Q: What does DFT-PBEsol give for a random distribution of aluminum vacancies in NiAl in Pm-3m (defect-to-lattice-site ratio 6.1:100, corresponding to 12% of the aluminum positions)?
A: The density of states at the Fermi level is 0.49 states/(eV atom).

Q: What does DFT (r2SCAN) give for a freestanding (110) thin film (t = 0.68 nm) of WSi2 in I4/mmm (slab of 3 atomic layers, ordered F adlayer (5.6 atoms/nm²) on the top surface) (remark: magnetic here, unlike the bulk, perhaps spuriously)?
A: The density of states at the Fermi level (per atom of the conductor) is 0.460 states/(eV atom).

Task: estimate the DFT (r2SCAN) result for an unsupported Ø 0.43 nm nanowire with [100] axial orientation, made of Rh in Fm-3m (4 atoms per period) (remark: magnetic here, unlike the bulk, perhaps spuriously).
Answer: density of states at the Fermi level 1.32 states/(eV atom)

Task: estimate the PBEsol on rescaled r2SCAN geometries result for a freestanding (111) thin film (t = 1.89 nm) of Al3Sc in Pm-3m (slab of 8 atomic layers, ordered H adlayer (3.5 atoms/nm²) on the top surface).
Answer: density of states at the Fermi level (per atom of the conductor) 0.334 states/(eV atom)

Q: What does PBEsol on rescaled r2SCAN geometries give for a free-standing 1.09 nm diameter [100] nanowire of NiSi in Pnma (40 atoms per repeat, as Ni20Si20) (remark: partly reconstructed from the ideal cut)?
A: The density of states at the Fermi level is 0.339 states/(eV atom).

Task: estimate the r2SCAN on PBEsol geometries result for randomly distributed B interstitials in Mo in Im-3m (defect-to-lattice-site ratio 3.0:100).
Answer: density of states at the Fermi level 0.57 states/(eV atom)

Q: What does PBEsol + non-self-consistent spin-orbit coupling on rescaled r2SCAN geometries give for a free-standing 0.67 nm thick (100) film of Mo3Si in Pm-3n (5 atomic layers, both faces Mo/Si-terminated)?
A: The density of states at the Fermi level is 0.919 states/(eV atom).

Task: estimate the LDA on PBEsol geometries result for randomly distributed O interstitials in TiSi2 in Fddd (defect-to-lattice-site ratio 11.9:100) (remark: the interstitials may not be on their most stable site; not fully relaxed).
Answer: density of states at the Fermi level 0.36 states/(eV atom)